Calculated properties

Formula & Space group & Case & Functional & Remark & Result \\
\hline
Al & Fm$\bar{3}$m & random distribution of Ag on the Al sublattice, N$_{defects}$/N$_{sites}$ = 2.9/100 & DFT (PBEsol) & - & r.m.s. atomic displacement √⟨u²⟩ relative to the lattice sites 0.01 Å; greatest principal strain in any simulation cell with respect to the perfect crystal of equal volume, uncertain by ≤2 points 0.4 % \\
NiAl & Pm-3m & randomly placed P atoms on Al sites, 6.1 per 100 lattice sites, or 12% of the Al sites & DFT (PBEsol) & - & r.m.s. atomic displacement √⟨u²⟩ relative to the lattice sites 0.13 Å; greatest principal strain in any simulation cell with respect to the perfect crystal of equal volume, uncertain by ≤2 points 0.5 % \\
Al$_3$Sc & Pm$\bar{3}$m & F atoms randomly occupying interstitial sites, N$_{defects}$/N$_{sites}$ = 5.8/100 & DFT (PBEsol) & the interstitials may not be on their most stable site & r.m.s. atomic displacement √⟨u²⟩ relative to the lattice sites 0.14 Å; greatest principal strain in any simulation cell with respect to the perfect crystal of equal volume, uncertain by ≤2 points 0.2 %; mean number of aluminum neighbours around an interstitial 2.1; mean number of scandium neighbours around an interstitial 0.5 \\
NiSi2 & Fm-3m & randomly placed Cl atoms on Si sites, 2.9 per 100 lattice sites, or 4% of the Si sites & DFT (PBEsol) & many defects may have changed form on relaxing & r.m.s. atomic displacement √⟨u²⟩ relative to the lattice sites 0.19 Å; greatest principal strain in any simulation cell with respect to the perfect crystal of equal volume, uncertain by ≤2 points 0.8 % \\
NiSi & Pnma & randomly placed Al atoms on Si sites, 6.2 per 100 lattice sites, or 12% of the Si sites & DFT (PBEsol) & - & r.m.s. atomic displacement √⟨u²⟩ relative to the lattice sites 0.08 Å; greatest principal strain in any simulation cell with respect to the perfect crystal of equal volume, uncertain by ≤2 points 1.0 % \\
Mo & Im-3m & randomly placed Sb atoms on Mo sites, 12.0 per 100 lattice sites & DFT (PBEsol) & - & r.m.s. atomic displacement √⟨u²⟩ relative to the lattice sites 0.09 Å; greatest principal strain in any simulation cell with respect to the perfect crystal of equal volume, uncertain by ≤2 points 0.3 % \\